Calculated properties

When a two-dimensional crystal of MoTe2 (bilayer, 180° twist, Te on top of Te) is calculated with optB86b-vdW, the computed band gap is 1.10 eV.